Calculated properties

CoSeO3·2H2O [P21/c] / r²SCAN+U (remark: without LO-TO splitting) / ω$_{max}$(Γ) 3563 1/cm
SrAlO(BO$_{3}$) [Pccn] / r2SCAN (remark: without LO-TO splitting) / ω$_{max}$(Γ) 1408 1/cm
FeB-type HfSi [Pnma] / r2SCAN (remark: without LO-TO splitting) / ω$_{max}$(Γ) 409 1/cm
Sr$_{7}$H$_{12}$Cl$_{2}$ [P$\bar{6}$] / r2SCAN (remark: without LO-TO splitting) / ω$_{max}$(Γ) 1084 1/cm
Zr$_{5}$Ga$_{2}$C$_{3}$ [R$\bar{3}$m] / r2SCAN (remark: without LO-TO splitting) / ω$_{max}$(Γ) 594 1/cm
SrAg$_{2}$SiF$_{8}$ [P2/m] / r2SCAN (remark: without LO-TO splitting) / ω$_{max}$(Γ) 752 1/cm
NbGe [P2$_{1}$3] / r2SCAN (remark: without LO-TO splitting) / ω$_{max}$(Γ) 289 1/cm
NiTiMoO$_{6}$ [P4$_{2}$nm] / r²SCAN+U (remark: has imaginary modes; without LO-TO splitting) / ω$_{max}$(Γ) 856 1/cm